Formula  Symmetry  Case  Method  Result
(010) Cd4SSe3 surface  Cm  film thickness 10.6 Å  HSE06  ionization energy 6.40 eV
SnSi4C5  R3m  neutral Sn_{Si} defect (site 3 of 4), 30-site supercell  PBE  mean outward NN displacement Δr around the defect 0.205 Å; largest displacement of a host atom 0.210 Å